Simulation summary

Compound & Space group & Case & Functional & Orientationally averaged effective hole mass (harmonic average) [m_e] & Highest spin moment of any atom [μB] \\
\hline
CrSeI & #11 & two-dimensional (2D) nanosheet, 1 ML & r²SCAN & 1.225 & 3.221 \\